Simulation summary

CuAu-type In0.5Ga0.5P by r²SCAN with spin–orbit coupling → spin-orbit-induced spin splitting in the valence band 0.00 meV, magnitude of the conduction-band spin splitting 0.00 meV
barium zinc nitride Ba4Zn4N (I4/mmm) by r²SCAN → dNN(Zn–N) 1.95 Å, dNN(Ba–N) 2.78 Å, dNN(Ba–Zn) 3.40 Å
sodium lithium platinum oxide Na2Li2PtO4 (C2/m) by r²SCAN → calculated direct band gap 1.92 eV, calculated band gap with SOC 1.75 eV
Y2ScAg (Imm2) by r²SCAN → orbital-resolved DOS at EF for Y 4d (eV⁻¹ per Y atom) 1.47, orbital-resolved DOS at EF for Sc 3d (eV⁻¹ per Sc atom) 1.48, orbital-resolved DOS at EF for Ag 4d (eV⁻¹ per Ag atom) 0.13
YZrGa intermetallic (I4/mmm) by r²SCAN → Bader partial charge averaged over Y sites 1.55 e, Bader partial charge averaged over Zr sites 0.54 e, Bader partial charge averaged over Ga sites -2.09 e
copper palladium selenide CuPdSe (C2/m) by r²SCAN → ρλ along the worst axis 17.2 ×10⁻¹⁶ Ω m²
CdTi(PO4)2 (C2/m) by r²SCAN shifted to the HSE06 gap → static refractive index n(0) 1.85, optical dielectric constant 3.43, n(589 nm) 1.90, static electronic birefringence 0.086, birefringence Δn at 589 nm 0.095, νd 26
La4P2SeCl (P2/m) by r²SCAN+rVV10 → unscreened plasma frequency 3.47 eV, square root of the mean-square Fermi velocity 5.52 ×10⁵ m/s, ρ0 × λ 23.7 ×10⁻¹⁶ Ω m², smallest intraband plasma frequency 2.74 eV, maximum plasma energy ħω_p 3.81 eV, ρλ product along the best axis 20.1 ×10⁻¹⁶ Ω m²